DFT results

We ran DFT-PBEsol on trigonal ordered In₀.₅Ga₀.₅Sb in P3m1, No. 156 and found that its a-axis lattice constant is 4.453 Å, its c-axis length is 7.354 Å, its crystallographic density Dx is 5.629 g/cm^3, its mean distance to the closest neighbouring atom is 2.698 Å and its separation of the closest pair of atoms is 2.658 Å.
We ran DFT (r2SCAN) on rhombohedral TaMo₂N₃ in R32, No. 155 and found that its crystallographic density Dx is 11.08 g/cm^3, its mean distance to the closest neighbouring atom is 2.192 Å, its a-axis lattice constant is 5.021 Å, its c-axis length is 8.544 Å, its average distance from Mo to its 6 nearest neighbors is 2.201 Å and its average distance from Ta to its 6 nearest neighbors is 2.190 Å.
We ran DFT (r2SCAN) on orthorhombic Ti₃VO₈ in C222, No. 21 and found that its highest spin magnetic moment among all atomic sites is 0.936 μ_B.
We ran PBEsol+U on Mn substituting for Sc (site 3 of 3) in YSc3AlN5 in Cm (1 in 9) (remark: doubtful) and found that its calculated width of the largest electronic gap close to EF is 0.236 eV.
We ran DFT (LDA) on Ti2BC in P21/m and found that its mean density of states in a window of roughly ±0.2 eV centred on EF is 0.418 states/eV per atom.
When PtPdSi2 in P21/m is calculated with DFT-PBE, the volume per atom is 15.3 Å³ per atom.
We ran HSE06@PBE on corundum-type In₂O₃(0001) (d_slab = 12.3 Å) and found that its conduction band minimum below the vacuum level is 4.84 eV. Measurements on In2O3 (Ia-3) find an electron affinity of 4.45 eV.
When tetragonal Rb₂PdAgF₆ in I4/mmm, No. 139 is calculated with rev-vdW-DF2, the mean density of states in a window of roughly ±0.4 eV centred on EF is 0.288 states/eV per atom.
When a sheet of HfZr2TiS8 in Amm2 (2 layers) is calculated with PBE+D3(BJ), the mean distance to the closest neighbouring atom is 2.425 Å, the vertical distance between the top and bottom atoms is 13.33 Å and the mean interlayer d-spacing is 7.498 Å.
We ran revTPSS on a neutral Pd vacancy (11-fold site) in Pd2As in P31m (27-atom cell) and found that its mean density of states in a window of roughly ±0.4 eV centred on EF is 0.510 states/eV per atom.
We ran DFT-PBEsol on orthorhombic ordered Sc₀.₂₅In₀.₂₅Al₀.₅N(110) in Imma, No. 74 (d_slab = 8.7 Å) and found that its ionisation energy is 4.38 eV.
When the (001) surface of IrCo in C2/m (12.9 Å film) is calculated with DFT-PBEsol, the surface energy is 3.35 J/m^2.
We ran DFT (r2SCAN) on the (110) surface of NbNiSi in F-43m (6.0 Å film) and found that its electron work function is 4.60 eV.
When orthorhombic InSe in Pnnm, No. 58 is calculated with PET-MAD-S 1.6+D3(BJ) (machine-learned potential), the volume per atom is 26.5 Å³ per atom.
We ran PET-OMat-S (machine-learned potential) on TaTi3Si4 in Pmmm and found that its shear modulus (VRH average) is 52.59 GPa, its aggregate Young's modulus Y (VRH) is 140.3 GPa and its Voigt-Reuss-Hill Poisson ratio ν_VRH is 0.334.
When cubic ordered Zn₀.₇₅Cd₀.₂₅S in P4̄3m, No. 215 is calculated with PBEsol+D3(BJ), the ΘD (elastic) is 298.4 K.
When monoclinic ordered ZnS₀.₇₅Se₀.₂₅ in Cm, No. 8 is calculated with Stillinger-Weber (force field), the volume per atom is 20.7 Å³ per atom.
When an ultrathin sheet of monoclinic BiSb₃S₃Te₃ in Cm, No. 8 (layer count 2) is calculated with DFT (LDA) (remark: doubtful: the gap is so narrow that the bands may be inverted), the electron effective mass m* is 0.12 m_e.
When InGa2AlO6 in R3 is calculated with HSE06@PBE, the calculated width of the largest electronic gap close to EF is 4.056 eV and the calculated E_LUMO − E_HOMO is 4.056 eV.
We ran DFT-PBEsol on rhombohedral WTi₃C₄ in R3̄m, No. 166 and found that its mean density of states in a window of roughly ±0.4 eV centred on EF is 0.281 states/eV per atom.
We ran DFT-PBEsol on tetragonal ZrCuSiAs(100) in P4/nmm, No. 129 (d_slab = 3.6 Å) and found that its electron work function is 4.76 eV.
We ran DFT-PBEsol on the (110) surface of tetragonal WSi2 in I4/mmm (4.6 Å film) and found that its mean distance to the closest neighbouring atom is 2.533 Å, its film thickness (nucleus to nucleus) is 2.435 Å and its separation of the closest pair of atoms is 2.533 Å.
When triclinic MnZnO₂ in P1, No. 1 is calculated with revPBE, the calculated width of the largest electronic gap close to EF is 0.201 eV and the calculated E_LUMO − E_HOMO is 0.201 eV.
We ran LDA (VWN) on cubic MoIr₃(111) in Pm3̄m, No. 221 (d_slab = 4.4 Å) and found that its mean density of states in a window of roughly ±0.2 eV centred on EF is 1.023 states/eV per atom.
We ran DFT-PBE on monoclinic HfSnGeSi₃N₈ in Pm, No. 6 and found that its electron effective mass m* is 0.37 m_e.
When the (11-20) surface of CuZnO2 in P3m1 (4.8 Å film) is calculated with PBE+U, the electron work function is 5.54 eV.
When the (11-20) surface of FePd in R-3m (8.1 Å film) is calculated with DFT (LDA), the electron work function is 4.54 eV.
When a neutral Al vacancy (3-fold site) in Al2NP in R3m (28-atom cell, from the pure elements) is calculated with SevenNet-0+D3(BJ) (machine-learned potential), the formation energy E_f is 3.19 eV.
We ran DFT (r2SCAN) on delta-HfN and found that its mean density of states in a window of roughly ±0.2 eV centred on EF is 0.293 states/eV per atom and its average Fermi velocity is 11.22 10⁵ m/s.
When beta-SrSi₂(110) (d_slab = 14.0 Å) is calculated with PBEsol+D3(BJ), the mean density of states in a window of roughly ±0.2 eV centred on EF is 0.343 states/eV per atom.
When Pb_Cu (site 1 of 2) in tetragonal ordered CuIn₀.₅Ga₀.₅Se₂ in I4̄, No. 82 (substituted fraction x = 1/8) is calculated with PBE+rVV10L, the calculated E_LUMO − E_HOMO is 0.000 eV.
We ran MACE-MPA-0 (machine-learned potential) on HfSn2GeO8 in P2/m and found that its E_f is -2.24 eV atom⁻¹.